Relaxed structures from a DFT study of these cases:
- the reaction Sc(CO)* + CO(g) → Sc(CO)2* at a top Sc atom (originally bonded to 6 F) on ScF3(100) at its sixfold site
- the reaction Sc(CO)2* + 3 F* → Sc vacancy + ScF3(CO)2(g) at a top Sc atom (originally bonded to 6 F) on ScF3(100) at its sixfold site
- the reaction Sc* + 3 F* → Sc vacancy + ScF3(g) at a top Sc atom (originally bonded to 6 F) on ScF3(100) at its sixfold site
- the reaction Sc* + 3 F* + 2 CO(g) → Sc vacancy + ScF3(CO)2(g) at a top Sc atom (originally bonded to 6 F) on ScF3(100) at its sixfold site
- the etch reaction ScF3(s) + 2 CO(g) → ScF3(CO)2(g) of bulk ScF3 (Pm-3m)
- a top Sc atom (originally bonded to 6 F) carrying 1 CO on ScF3(100) at its sixfold site
- a top Sc atom (originally bonded to 6 F) carrying 2 CO on ScF3(100) at its sixfold site

They can include metastable forms and reference structures, such as a clean host or a free molecule. Learned potentials proposed many of the starting structures, and made any amorphous part.

A slab (C2F90O2Sc30), relaxed in r2SCAN+rVV10 with the first 35 atoms held:
124
Lattice="12.7155 0 0 0 12.7155 0 0 0 32.5" pbc="T T F"
F 8.837 1.39 6.002
F 1.21 3.934 6.002
F 6.298 6.477 6
F 11.379 9.02 6.001
F 3.749 11.561 6.002
Sc 8.912 1.263 7.825
Sc 1.282 3.806 7.824
Sc 6.368 6.349 7.822
Sc 11.455 8.892 7.823
Sc 3.825 11.435 7.824
F 10.866 0.598 7.906
F 0.639 1.844 7.917
F 3.237 3.141 7.907
F 5.725 4.387 7.915
F 8.323 5.684 7.906
F 10.812 6.931 7.918
F 0.694 8.227 7.903
F 3.183 9.474 7.919
F 5.78 10.771 7.904
F 8.268 12.017 7.918
F 4.487 0.663 8.087
F 6.963 1.904 8.101
F 9.573 3.205 8.089
F 12.049 4.447 8.099
F 1.943 5.748 8.091
F 4.419 6.989 8.096
F 7.029 8.292 8.088
F 9.506 9.533 8.1
F 12.117 10.835 8.087
F 1.877 12.076 8.102
Sc 0.005 0.001 8.293
Sc 5.091 2.544 8.293
Sc 10.177 5.087 8.293
Sc 2.548 7.63 8.292
Sc 7.634 10.173 8.293
F 8.951 1.196 9.983
F 1.355 3.764 9.972
F 6.432 6.252 9.978
F 11.517 8.86 9.991
F 3.812 11.421 9.976
F 12.713 0.035 10.22
F 5.033 2.61 10.224
F 10.042 5.143 10.203
F 2.444 7.677 10.203
F 7.659 10.293 10.199
Sc 8.906 1.291 11.937
Sc 1.262 3.826 11.926
Sc 6.367 6.374 11.932
Sc 3.848 11.407 11.93
F 0.718 1.886 12.005
F 12.039 4.374 11.966
F 4.424 6.917 11.993
F 10.89 6.958 11.986
F 6.938 8.309 12.012
Sc 11.454 8.896 11.971
F 3.246 9.498 12.006
F 5.783 10.912 11.964
F 10.832 0.707 12.132
F 6.966 1.85 12.067
F 9.469 3.222 12.083
F 1.822 5.754 12.091
F 9.522 9.507 12.068
F 12.026 10.851 12.095
F 4.381 0.651 12.167
F 3.218 3.313 12.163
F 5.815 4.438 12.191
F 8.283 5.808 12.228
F 0.673 8.36 12.203
F 8.345 12.09 12.201
Sc 12.71 0.012 12.268
Sc 5.093 2.564 12.295
Sc 10.18 5.111 12.269
Sc 2.545 7.627 12.265
Sc 7.645 10.192 12.26
F 1.91 12.017 12.255
F 8.927 1.396 14.015
F 1.065 3.888 14.007
F 6.271 6.509 13.999
F 11.289 8.687 13.988
F 4.064 11.086 13.967
O 2.461 1.659 14.117
F 0.003 0.433 14.228
F 10.312 5.161 14.23
F 2.651 7.619 14.219
F 7.504 10.187 14.209
F 5.139 2.5 14.273
C 2.814 0.661 14.486
F 12.276 10.856 14.898
Sc 8.922 1.404 15.931
Sc 1.215 3.766 15.929
Sc 6.358 6.451 15.917
Sc 11.508 9.19 15.894
Sc 3.781 11.489 15.851
F 9.586 9.756 16.036
F 8.245 5.834 16.101
F 0.635 8.426 16.091
F 8.221 12.261 16.108
F 3.121 3.213 16.238
F 9.608 3.24 16.19
F 5.752 4.562 16.181
F 1.878 5.653 16.167
F 3.19 9.629 16.216
Sc 12.582 12.426 16.151
F 10.75 0.592 16.314
F 0.619 1.872 16.344
F 7.079 2.017 16.312
F 12.136 4.48 16.343
F 4.496 7.027 16.28
F 10.867 7.26 16.302
F 6.985 8.305 16.267
Sc 7.621 10.285 16.347
F 5.631 10.903 16.262
F 4.464 0.616 16.402
Sc 5.101 2.616 16.445
Sc 10.226 5.297 16.373
Sc 2.513 7.645 16.357
F 1.828 11.958 16.439
F 11.922 10.775 17.22
F 10.081 5.186 18.194
F 2.441 7.641 18.186
F 7.74 10.347 18.173
F 5.059 2.72 18.268
C 0.031 0.329 18.602
O 0.107 0.6 19.686

A slab (C2F90O2Sc30), relaxed in r2SCAN+rVV10 with the first 35 atoms held:
124
Lattice="12.7155 0 0 0 12.7155 0 0 0 32.5" pbc="T T F"
F 8.837 1.39 6.002
F 1.21 3.934 6.002
F 6.298 6.477 6
F 11.379 9.02 6.001
F 3.749 11.561 6.002
Sc 8.912 1.263 7.825
Sc 1.282 3.806 7.824
Sc 6.368 6.349 7.822
Sc 11.455 8.892 7.823
Sc 3.825 11.435 7.824
F 10.866 0.598 7.906
F 0.639 1.844 7.917
F 3.237 3.141 7.907
F 5.725 4.387 7.915
F 8.323 5.684 7.906
F 10.812 6.931 7.918
F 0.694 8.227 7.903
F 3.183 9.474 7.919
F 5.78 10.771 7.904
F 8.268 12.017 7.918
F 4.487 0.663 8.087
F 6.963 1.904 8.101
F 9.573 3.205 8.089
F 12.049 4.447 8.099
F 1.943 5.748 8.091
F 4.419 6.989 8.096
F 7.029 8.292 8.088
F 9.506 9.533 8.1
F 12.117 10.835 8.087
F 1.877 12.076 8.102
Sc 0.005 0.001 8.293
Sc 5.091 2.544 8.293
Sc 10.177 5.087 8.293
Sc 2.548 7.63 8.292
Sc 7.634 10.173 8.293
F 8.977 1.184 9.998
F 1.355 3.75 9.972
F 6.421 6.253 9.98
F 11.523 8.852 9.975
F 3.912 11.355 9.971
F 12.592 0.061 10.204
F 5.046 2.672 10.213
F 10.078 5.144 10.205
F 2.475 7.692 10.21
F 7.546 10.303 10.21
Sc 1.281 3.81 11.928
Sc 6.369 6.355 11.936
Sc 11.436 8.883 11.943
Sc 3.847 11.44 11.923
F 1.913 12.059 11.941
F 4.434 0.656 11.999
Sc 8.921 1.267 11.958
F 0.689 1.887 12.028
F 12.07 4.411 12.019
F 4.429 6.905 12.027
F 10.85 6.966 12.033
F 6.951 8.29 12.031
F 9.521 9.51 11.974
F 6.995 1.869 12.074
F 9.517 3.191 12.081
F 1.88 5.725 12.105
F 0.651 8.276 12.144
F 3.353 9.481 12.075
F 12.078 10.815 12.133
Sc 0.021 0.007 12.233
F 10.844 0.676 12.218
F 3.196 3.22 12.196
F 5.786 4.434 12.207
F 8.276 5.76 12.194
F 5.758 10.885 12.223
F 8.328 12.074 12.186
Sc 5.096 2.542 12.282
Sc 10.18 5.09 12.27
Sc 2.561 7.62 12.274
Sc 7.646 10.176 12.283
O 1.577 10.17 13.857
F 8.921 1.362 14.041
F 1.138 3.727 13.999
F 6.293 6.484 14.004
F 11.291 8.799 13.983
F 3.762 11.61 14.007
F 0.238 0.165 14.211
F 5.091 2.43 14.245
F 10.237 5.146 14.224
F 2.555 7.568 14.242
F 7.702 10.109 14.241
C 0.763 10.073 14.623
F 11.198 11.263 15.127
Sc 1.158 3.692 15.92
Sc 6.307 6.41 15.924
Sc 11.459 9.235 15.92
Sc 3.737 11.443 15.928
Sc 8.872 1.393 15.962
F 5.675 4.515 16.137
F 5.61 10.833 16.074
F 3.04 3.084 16.151
F 9.488 3.263 16.184
F 12.077 4.455 16.233
F 1.86 5.556 16.217
F 8.181 5.803 16.181
F 10.768 7.264 16.199
F 3.103 9.568 16.222
F 8.245 12.215 16.171
Sc 12.459 12.467 16.154
F 4.347 0.572 16.34
F 0.493 1.828 16.302
F 7.001 1.945 16.296
F 4.439 6.985 16.256
F 0.505 8.179 16.254
F 6.929 8.271 16.265
F 1.799 12.023 16.283
Sc 5.022 2.557 16.385
Sc 10.18 5.302 16.361
Sc 2.445 7.545 16.41
F 9.557 9.62 16.43
Sc 7.607 10.242 16.384
F 10.715 0.761 16.522
F 12.268 10.673 17.184
F 4.966 2.655 18.212
F 10.167 5.186 18.189
F 2.498 7.567 18.237
F 7.402 10.377 18.2
C 12.713 0.284 18.62
O 0.109 0.532 19.706

A slab (C2F90O2Sc30), relaxed in r2SCAN+rVV10 with the first 35 atoms held:
124
Lattice="12.7155 0 0 0 12.7155 0 0 0 32.5" pbc="T T F"
F 8.837 1.39 6.002
F 1.21 3.934 6.002
F 6.298 6.477 6
F 11.379 9.02 6.001
F 3.749 11.561 6.002
Sc 8.912 1.263 7.825
Sc 1.282 3.806 7.824
Sc 6.368 6.349 7.822
Sc 11.455 8.892 7.823
Sc 3.825 11.435 7.824
F 10.866 0.598 7.906
F 0.639 1.844 7.917
F 3.237 3.141 7.907
F 5.725 4.387 7.915
F 8.323 5.684 7.906
F 10.812 6.931 7.918
F 0.694 8.227 7.903
F 3.183 9.474 7.919
F 5.78 10.771 7.904
F 8.268 12.017 7.918
F 4.487 0.663 8.087
F 6.963 1.904 8.101
F 9.573 3.205 8.089
F 12.049 4.447 8.099
F 1.943 5.748 8.091
F 4.419 6.989 8.096
F 7.029 8.292 8.088
F 9.506 9.533 8.1
F 12.117 10.835 8.087
F 1.877 12.076 8.102
Sc 0.005 0.001 8.293
Sc 5.091 2.544 8.293
Sc 10.177 5.087 8.293
Sc 2.548 7.63 8.292
Sc 7.634 10.173 8.293
F 9.016 1.161 10.002
F 1.319 3.705 10.01
F 6.384 6.236 9.968
F 11.496 8.801 9.984
F 3.952 11.299 9.958
F 12.534 0.174 10.189
F 5.052 2.67 10.207
F 10.107 5.21 10.207
F 2.492 7.785 10.207
F 7.551 10.303 10.209
F 1.898 12.028 11.726
Sc 6.347 6.349 11.922
Sc 11.44 8.886 11.936
Sc 3.824 11.437 11.903
F 4.428 0.641 11.989
Sc 8.917 1.265 11.953
F 7.009 1.879 12.019
F 9.51 3.179 12.049
Sc 1.274 3.831 12.013
F 12.035 4.406 12.028
F 1.865 5.765 11.983
F 4.422 6.958 12.045
F 6.934 8.285 11.962
F 9.498 9.459 12.021
F 12.017 10.837 12.017
F 8.262 5.768 12.12
F 8.259 12.078 12.146
F 0.698 1.875 12.2
F 3.205 3.21 12.199
F 5.762 4.439 12.219
F 10.855 6.985 12.213
F 0.639 8.334 12.165
F 3.22 9.538 12.204
F 5.717 10.848 12.228
Sc 0.074 12.71 12.175
F 10.859 0.66 12.291
Sc 5.092 2.534 12.273
Sc 10.161 5.084 12.276
Sc 2.534 7.633 12.276
Sc 7.607 10.154 12.27
F 1.187 3.964 13.997
F 6.331 6.512 13.987
F 11.433 9.011 14.037
O 9.864 11.234 14.039
F 3.567 11.626 13.967
F 8.885 1.326 14.07
F 0.505 12.347 14.101
F 5.226 2.341 14.208
F 10.017 5.047 14.22
F 2.502 7.572 14.232
F 7.505 10.006 14.229
C 10.673 11.883 14.463
F 0.289 1.853 15.548
F 3.076 3.087 15.839
Sc 6.272 6.355 15.903
Sc 3.646 11.461 15.884
Sc 12.57 0.014 15.986
Sc 8.778 1.305 16.005
F 5.635 4.483 16.046
Sc 11.351 8.891 15.96
Sc 1.156 3.756 16.072
F 11.983 4.499 16.056
F 10.663 7.075 16.146
F 2.999 9.61 16.083
F 5.514 10.795 16.102
F 8.183 12.117 16.122
F 8.113 5.713 16.217
F 4.424 7 16.236
F 0.475 8.253 16.23
F 4.327 0.555 16.29
F 6.945 1.874 16.349
Sc 4.942 2.546 16.329
F 9.421 3.139 16.279
F 1.841 5.663 16.283
F 6.907 8.204 16.32
F 9.498 9.572 16.274
Sc 10.093 5.09 16.374
Sc 2.45 7.588 16.382
Sc 7.486 10.167 16.369
F 12.013 10.782 16.42
F 1.775 12.128 16.397
F 10.658 0.685 16.56
F 1.056 3.06 17.799
F 4.88 2.709 18.15
F 10.113 5.16 18.204
F 2.495 7.821 18.197
F 7.465 10.328 18.191
C 0.139 0.644 18.397
O 0.221 0.832 19.497

A slab (C2F90O2Sc30), relaxed in r2SCAN+rVV10 with the first 35 atoms held:
124
Lattice="12.7155 0 0 0 12.7155 0 0 0 32.5" pbc="T T F"
F 8.837 1.39 6.002
F 1.21 3.934 6.002
F 6.298 6.477 6
F 11.379 9.02 6.001
F 3.749 11.561 6.002
Sc 8.912 1.263 7.825
Sc 1.282 3.806 7.824
Sc 6.368 6.349 7.822
Sc 11.455 8.892 7.823
Sc 3.825 11.435 7.824
F 10.866 0.598 7.906
F 0.639 1.844 7.917
F 3.237 3.141 7.907
F 5.725 4.387 7.915
F 8.323 5.684 7.906
F 10.812 6.931 7.918
F 0.694 8.227 7.903
F 3.183 9.474 7.919
F 5.78 10.771 7.904
F 8.268 12.017 7.918
F 4.487 0.663 8.087
F 6.963 1.904 8.101
F 9.573 3.205 8.089
F 12.049 4.447 8.099
F 1.943 5.748 8.091
F 4.419 6.989 8.096
F 7.029 8.292 8.088
F 9.506 9.533 8.1
F 12.117 10.835 8.087
F 1.877 12.076 8.102
Sc 0.005 0.001 8.293
Sc 5.091 2.544 8.293
Sc 10.177 5.087 8.293
Sc 2.548 7.63 8.292
Sc 7.634 10.173 8.293
F 1.363 3.754 9.97
F 6.402 6.282 9.97
F 11.602 8.844 10.02
F 3.958 11.431 9.961
F 9.033 1.166 10.055
F 12.542 0.041 10.219
F 4.937 2.612 10.194
F 10.08 5.197 10.208
F 2.374 7.679 10.198
F 7.505 10.28 10.195
F 3.256 9.493 11.812
F 9.53 9.507 11.799
F 6.984 1.844 11.92
Sc 1.285 3.835 11.939
Sc 6.345 6.334 11.924
Sc 3.835 11.411 11.931
F 1.909 12.038 11.851
Sc 8.927 1.251 12.047
F 0.678 1.911 11.95
F 12.066 4.47 11.997
F 1.896 5.757 11.998
F 4.41 6.919 12.046
Sc 11.446 8.931 11.983
F 4.421 0.631 12.148
F 9.533 3.184 12.13
F 5.778 4.409 12.055
F 6.921 8.266 12.065
Sc 5.097 2.515 12.202
F 3.214 3.248 12.23
F 8.261 5.773 12.156
F 10.845 7.015 12.183
Sc 2.54 7.657 12.23
Sc 7.651 10.146 12.214
F 5.781 10.89 12.179
F 12.095 10.852 12.232
F 8.358 12.023 12.191
Sc 0.081 0.036 12.259
Sc 10.171 5.102 12.267
F 0.635 8.307 12.336
F 10.874 0.671 12.421
F 3.53 11.234 13.947
F 1.048 3.707 13.962
F 6.22 6.267 14.012
F 8.606 1.272 14.077
F 2.877 8.263 14.116
F 11.155 9.056 14.062
F 8.133 9.808 14.114
F 0.683 0.25 14.203
F 5.384 2.576 14.163
F 10.09 5.123 14.22
F 1.759 6.108 14.639
F 2.981 1.557 14.743
F 5.702 10.046 14.754
O 10.737 0.161 15.672
F 4.867 0.154 15.774
Sc 1.264 4.486 15.777
Sc 4.243 10.98 15.799
F 3.155 3.835 15.913
Sc 6.151 6.129 15.925
Sc 2.368 7.568 15.93
F 7.802 11.958 15.866
Sc 1.639 0.835 15.975
Sc 4.569 2.309 15.964
F 9.277 3.067 16.012
F 0.454 8.215 15.993
Sc 11.18 8.85 16.005
Sc 7.353 9.99 15.963
C 11.781 0.234 16.082
Sc 8.307 1.265 16.103
F 12.035 4.744 16.076
F 8.035 5.616 16.227
F 4.256 6.774 16.161
F 5.571 4.287 16.322
Sc 10.002 4.975 16.343
F 6.774 8.031 16.325
F 0.799 2.579 16.421
F 10.546 7.002 16.367
F 2.421 11.774 16.352
F 3.26 9.296 16.5
F 9.24 9.439 16.461
F 6.496 1.912 16.596
F 11.8 10.392 16.858
F 1.767 6.002 17.091
F 5.782 10.593 17.128
F 3.186 1.548 17.227
F 9.11 0.856 17.706
F 10.062 4.807 18.171
C 0.955 0.328 18.401
O 0.73 0.068 19.468

A slab (C2F90O2Sc30), relaxed in r2SCAN+rVV10 with the first 35 atoms held:
124
Lattice="12.7155 0 0 0 12.7155 0 0 0 32.5" pbc="T T F"
F 8.837 1.39 6.002
F 1.21 3.934 6.002
F 6.298 6.477 6
F 11.379 9.02 6.001
F 3.749 11.561 6.002
Sc 8.912 1.263 7.825
Sc 1.282 3.806 7.824
Sc 6.368 6.349 7.822
Sc 11.455 8.892 7.823
Sc 3.825 11.435 7.824
F 10.866 0.598 7.906
F 0.639 1.844 7.917
F 3.237 3.141 7.907
F 5.725 4.387 7.915
F 8.323 5.684 7.906
F 10.812 6.931 7.918
F 0.694 8.227 7.903
F 3.183 9.474 7.919
F 5.78 10.771 7.904
F 8.268 12.017 7.918
F 4.487 0.663 8.087
F 6.963 1.904 8.101
F 9.573 3.205 8.089
F 12.049 4.447 8.099
F 1.943 5.748 8.091
F 4.419 6.989 8.096
F 7.029 8.292 8.088
F 9.506 9.533 8.1
F 12.117 10.835 8.087
F 1.877 12.076 8.102
Sc 0.005 0.001 8.293
Sc 5.091 2.544 8.293
Sc 10.177 5.087 8.293
Sc 2.548 7.63 8.292
Sc 7.634 10.173 8.293
F 8.943 1.102 9.964
F 1.295 3.689 9.978
F 6.444 6.286 10.008
F 11.512 8.835 9.966
F 3.823 11.365 10.032
F 12.7 0.088 10.221
F 5.064 2.651 10.214
F 10.108 5.235 10.215
F 2.487 7.834 10.191
F 7.584 10.273 10.188
F 9.596 3.187 11.693
F 1.968 5.719 11.768
Sc 8.938 1.308 11.905
Sc 1.287 3.826 11.944
Sc 11.446 8.907 11.928
Sc 6.359 6.374 11.963
F 10.735 7.018 12.007
F 4.464 7.052 12.028
F 9.549 9.615 12.001
F 12.141 10.807 11.971
Sc 3.825 11.419 12.036
F 4.527 0.62 12.086
F 0.581 1.932 12.127
F 7.05 1.983 12.092
F 7.057 8.274 12.115
F 5.728 10.733 12.06
F 8.241 12.128 12.097
F 10.82 0.632 12.17
F 3.172 3.118 12.184
F 5.689 4.486 12.186
F 12.078 4.5 12.157
Sc 2.52 7.603 12.23
F 0.593 8.195 12.187
F 3.103 9.527 12.22
Sc 7.644 10.208 12.185
F 1.933 12.152 12.205
Sc 5.104 2.537 12.272
Sc 10.163 5.085 12.273
F 8.246 5.705 12.291
Sc 0.012 12.711 12.274
F 1.406 4.255 13.948
F 9.765 4.039 14.019
F 11.329 9.025 13.997
F 3.993 11.349 14.043
F 8.998 1.212 14.05
F 6.217 6.492 14.064
F 5.238 2.516 14.227
F 2.422 7.277 14.163
F 7.647 10.416 14.166
F 12.522 12.359 14.263
F 10.641 6.26 14.453
F 0.822 1.905 14.765
F 8.857 8.275 14.885
Sc 10.814 7.974 15.589
Sc 1.265 3.647 15.816
Sc 10.044 4.776 15.823
F 11.979 4.21 15.934
F 0.105 7.846 15.933
F 2.989 9.39 15.86
F 2.063 12.224 15.905
Sc 0.357 0.463 16.041
Sc 8.996 1.018 15.952
F 8.116 5.455 16.003
Sc 6.2 6.248 15.963
Sc 7.907 9.739 15.984
F 4.68 0.395 16.074
F 3.14 2.962 16.073
Sc 3.981 11.187 16.11
F 7.157 1.653 16.244
Sc 2.253 7.512 16.245
F 5.986 10.424 16.225
F 10.991 0.637 16.309
Sc 5.115 2.334 16.326
F 5.671 4.382 16.252
F 4.335 6.877 16.256
F 8.544 11.786 16.298
F 1.788 5.485 16.386
F 9.527 2.918 16.502
F 6.993 7.997 16.645
F 9.831 9.396 16.751
F 10.441 6.451 16.907
F 0.648 2.179 17.142
C 12.544 10.922 17.115
O 12.476 10.002 17.751
F 3.635 11.215 17.928
F 2.087 7.827 18.043
F 5.1 2.393 18.162
C 1.324 0.136 18.621
O 1.852 0.354 19.586

A slab (C2F90O2Sc30), relaxed in r2SCAN+rVV10 with the first 35 atoms held:
124
Lattice="12.7155 0 0 0 12.7155 0 0 0 32.5" pbc="T T F"
F 8.837 1.39 6.002
F 1.21 3.934 6.002
F 6.298 6.477 6
F 11.379 9.02 6.001
F 3.749 11.561 6.002
Sc 8.912 1.263 7.825
Sc 1.282 3.806 7.824
Sc 6.368 6.349 7.822
Sc 11.455 8.892 7.823
Sc 3.825 11.435 7.824
F 10.866 0.598 7.906
F 0.639 1.844 7.917
F 3.237 3.141 7.907
F 5.725 4.387 7.915
F 8.323 5.684 7.906
F 10.812 6.931 7.918
F 0.694 8.227 7.903
F 3.183 9.474 7.919
F 5.78 10.771 7.904
F 8.268 12.017 7.918
F 4.487 0.663 8.087
F 6.963 1.904 8.101
F 9.573 3.205 8.089
F 12.049 4.447 8.099
F 1.943 5.748 8.091
F 4.419 6.989 8.096
F 7.029 8.292 8.088
F 9.506 9.533 8.1
F 12.117 10.835 8.087
F 1.877 12.076 8.102
Sc 0.005 0.001 8.293
Sc 5.091 2.544 8.293
Sc 10.177 5.087 8.293
Sc 2.548 7.63 8.292
Sc 7.634 10.173 8.293
F 8.978 1.128 9.982
F 1.336 3.694 9.973
F 6.45 6.238 9.989
F 11.582 8.78 9.975
F 3.88 11.331 9.981
F 12.652 0.218 10.198
F 4.965 2.709 10.2
F 10.088 5.202 10.215
F 2.441 7.745 10.203
F 7.523 10.319 10.205
F 9.521 9.467 11.787
F 12.043 10.864 11.842
Sc 8.886 1.284 11.943
F 6.934 1.832 11.876
F 9.466 3.212 11.944
Sc 1.271 3.799 11.922
Sc 6.359 6.347 11.944
F 4.422 6.911 11.941
Sc 11.452 8.909 11.946
Sc 3.833 11.426 11.947
F 4.382 0.655 11.991
F 12.057 4.388 12.025
F 1.848 5.726 12.043
F 6.94 8.282 12.043
F 1.88 12.016 12.044
F 10.889 6.967 12.128
F 10.825 0.737 12.235
F 0.706 1.873 12.189
Sc 5.083 2.528 12.248
F 3.192 3.238 12.202
F 5.798 4.419 12.216
Sc 2.548 7.618 12.249
F 0.659 8.312 12.244
F 3.258 9.501 12.159
Sc 7.672 10.154 12.241
F 5.778 10.876 12.202
F 8.339 12.057 12.233
Sc 12.705 12.705 12.211
Sc 10.171 5.082 12.287
F 8.281 5.792 12.276
F 11.441 9.385 13.946
F 8.557 1.484 13.966
F 1.197 3.816 13.998
F 6.172 6.46 14.017
F 3.789 11.512 13.992
F 8.293 9.841 14.121
F 5.104 2.366 14.216
F 10.19 4.656 14.231
F 2.672 7.499 14.203
F 12.703 12.639 14.235
F 10.588 7.159 14.787
F 5.84 9.617 14.806
F 10.109 12.243 14.798
F 6.852 11.887 15.04
Sc 8.385 0.427 15.63
Sc 4.721 11.019 15.665
Sc 11.317 8.705 15.823
Sc 11.667 0.053 15.939
Sc 1.163 3.72 15.899
F 8.235 5.793 15.882
Sc 6.296 6.214 15.916
F 0.591 8.31 15.924
Sc 7.577 9.888 16.002
F 0.099 1.92 16.128
F 2.951 2.84 16.134
F 12.168 4.668 16.115
Sc 10.292 5.535 16.124
F 3.369 9.594 16.088
F 4.546 0.269 16.174
F 5.691 4.323 16.175
F 1.965 5.544 16.217
F 6.978 1.657 16.31
Sc 5.008 2.308 16.331
F 4.465 6.891 16.324
Sc 2.522 7.614 16.294
F 9.43 9.157 16.389
F 11.703 10.778 16.365
F 6.993 8.004 16.549
F 10.067 1.146 16.586
F 8.509 11.53 16.843
C 1.291 12.181 16.863
F 11.07 7.151 17.149
F 6.006 10.555 17.14
O 2.255 11.874 17.346
F 9.839 4.412 17.519
F 2.334 7.786 18.11
F 4.835 2.385 18.153
C 11.613 0.079 18.501
O 11.464 0.096 19.611
